Calculated properties

[HSE06] Cu₂AgPS₄ (Pmn2₁), platinum-on-copper substitution (PtCu), substitution level 1/8: theoretical ε(lowest unoccupied) − ε(highest occupied) = 1.095 eV, total spin magnetic moment of the cell = 1 μB, maximum local spin moment = 0.430 μB
[HISS] Al₄RhIr, (010) film, ~7 Å thick, indexed on the ordered crystal's axes, outermost Al replaced by Ni: magnetization M = 0.45 μB/atom
[r2SCAN] Zn₂PtZr (110) surface (F4̄3m), d_slab = 4.5 Å: electronic DOS in a window of about ±0.2 eV centered on the Fermi energy = 0.822 states/eV per atom
[SOGGA] NbV3O10 (Pm) (remark: doubtful: it includes the strain energy of another functional's geometry): excess enthalpy over a mechanical mixture of Pmmn V₂O₅ and Pmmn Nb₂O₅ = 15.92 meV per atom